First-principles data

formula & case & functional & remark & adsorption energy (negative if bound) [eV] & adsorption energy (against half a free H2 molecule) [eV] \\
\hline
atomic H adsorbed on hydroxylated bixbyite Y2O3(111), with 3.1 bridging OH per nm² & coverage 0.52 per nm² & HSE06-D3//r2SCAN+rVV10 & not checked against measurements & -1.48 & 0.78 \\